Computed values

reaction IrF* → Ir* + F* on Ir(211) precovered with 7.3 CO per nm², slab cell with a surface area of 1.09 nm² by optB88-vdW//rev-vdW-DF2 (remark: the same calculation in rev-vdW-DF2 missed its lab check on clean surfaces' barriers; the layer has a lower arrangement that the search missed) -> energy of the transition state less that on the clean surface, both relative to the gas 0.47 eV
reaction Cu(hfac)(vtms)* → Cu(vtms)* + hfac* on Al-terminated θ-CuAl2(001) precovered with 21.9 Cu per nm², 1.83 nm² cell, hfac: hexafluoroacetylacetonate, vtms: vinyltrimethylsilane, SiC5H12 by RPBE//rev-vdW-DF2 (remark: the saddle has no imaginary mode on a rigid slab; the surface itself rearranges; counts from the reactant's rearranged layer; the layer is metastable; it binds differently on the clean surface; the top lies below the separated reactants or products) -> energy of the transition state less that on the clean surface, both relative to the gas 1.34 eV
surface reaction NH3(ad) → NH2(ad) + H(ad) on ethylbenzene-modified Mo(110) (1.7 molecules nm⁻²), 1.75 nm² cell, PhEt: ethylbenzene by RPBE//rev-vdW-DF2 (remark: the search may have missed a lower arrangement of the layer; the clean surface's cell may differ in width) -> energy of the transition state less that on the clean surface, both relative to the gas 0.24 eV
NH3* dissociation into NH2* + H* on the Ru(0001) surface at an acac coverage of 1.9 nm⁻², 1.59 nm² cell, acac: acetylacetonate by optB88-vdW//rev-vdW-DF2 (remark: the same calculation in rev-vdW-DF2 missed its lab check on clean surfaces' barriers; the barrier may be too high, as the path starts above the reactants' lowest state; the clean surface's cell may differ in width) -> energy of the transition state less that on the clean surface, both relative to the gas 0.08 eV
dissociation step O2(a) → 2 O(a) over Rh(111) with a Cp ligand density of 1.3 nm⁻², slab cell with a surface area of 1.57 nm² by RPBE//rev-vdW-DF2 (remark: the clean surface's value is doubtful; the clean surface's cell may differ in width) -> energy of the transition state less that on the clean surface, both relative to the gas -0.06 eV
reaction H2* → 2 H* on Si-terminated CoSi2(111) precovered with 8.1 Cl per nm², slab cell with a surface area of 1.12 nm² by rev-vdW-DF2 (remark: this method missed its lab check on clean surfaces' barriers; the surface itself rearranges; the clean surface was searched harder than the layer; DFT didn't follow the whole path; the clean surface's value is doubtful) -> energy of the transition state less that on the clean surface, both relative to the gas 0.49 eV
the reaction SiH2I2* → SiHI2* + H* on Si-terminated tetragonal MoSi2(112) precovered with 16.9 Si per nm², 1.24 nm² cell by optB88-vdW//rev-vdW-DF2 (remark: the same calculation in rev-vdW-DF2 missed its lab check on clean surfaces' barriers; the layer has a lower arrangement that the search missed; the surface itself rearranges; counts from the reactant's rearranged layer; a lower path, on which other bonds change too, may exist; the clean surface was searched harder than the layer) -> energy of the transition state less that on the clean surface, both relative to the gas -0.05 eV
reaction SiH2Cl2* → SiH2Cl* + Cl* on Co/Si-terminated CoSi(100) precovered with 8.5 Cl per nm², slab cell with a surface area of 1.17 nm² by rev-vdW-DF2 (remark: this method missed its lab check on clean surfaces' barriers; the layer rearranges into a higher form than its reference, and a lower one may exist; it binds differently on the clean surface) -> energy of the transition state less that on the clean surface, both relative to the gas 3.58 eV
reaction ScI* → Sc* + I* on Al/Sc-terminated Al3Sc(111) precovered with 13.8 Al per nm², slab cell with a surface area of 1.16 nm² by r2SCAN+rVV10//rev-vdW-DF2 (remark: the same calculation in rev-vdW-DF2 missed its lab check on clean surfaces' barriers; the saddle has no imaginary mode on a rigid slab; the clean surface's value is doubtful) -> energy of the transition state less that on the clean surface, both relative to the gas 0.76 eV
reaction Ni(Me-amd)* → Ni* + Me-amd* on Al/Ni-terminated NiAl(110) precovered with 5.3 Al(CH3) per nm², 0.94 nm² cell, Me-amd: N,N'-dimethylacetamidinate by rev-vdW-DF2 (remark: this method missed its lab check on clean surfaces' barriers; the saddle has no imaginary mode on a rigid slab) -> energy of the transition state less that on the clean surface, both relative to the gas 0.36 eV
reaction Ti(CH3)2Cp2* → Ti(cyclo[CCHCHCHCH])(CH3)2(Cp)* + H* on Al-terminated Al3Ti(110) precovered with 2.7 CH3CH(CH2)CH3 per nm², slab cell with a surface area of 1.87 nm² by optB88-vdW//rev-vdW-DF2 (remark: the same calculation in rev-vdW-DF2 missed its lab check on clean surfaces' barriers; the barrier may be too high, as the path starts above the reactants' lowest state; the clean surface's value is doubtful) -> energy of the transition state less that on the clean surface, both relative to the gas 0.03 eV